DFT results

Compound	Case	Theory	Remark	Initial-state gallium 1s core-electron binding energy minus its mean value in the film without defects [eV]	Initial-state Ga 1s core-level binding energy shift relative to the same atom in the defect-free structure [eV]
Ga-Zn-O in the amorphous phase (Ga:Zn at. ratio 2:1)	Ga atom (bonded to 4 O; 3.09 Å from the defect) at an O vacancy (charge +2; the missing O was bonded to 2 Ga and 1 Zn; nearest metals Ga at 2.1 Å, Zn at 2.1 Å, Ga at 2.5 Å, Zn at 2.8 Å and Ga at 3.1 Å)	r²SCAN	not checked against measurements; a learned potential made the glass; includes a lasting rearrangement of the glass; without the cell's charged background, about 0.2 eV higher per unit of positive charge; with the core hole its sign may differ	0.14	0.34